At the rev-vdW-DF2 level, SiHCl3(ads) on Si-terminated TiSi2(111), C54 phase (remark: an adsorbed state has a lower form, perhaps behind a barrier; a pose with a barely broken bond is lower; some starts fell apart, so it may be short-lived) shows a d(Cl–Si) in the adsorbate of 2.05 angstrom and a d(Si–H) in the adsorbate of 1.48 angstrom.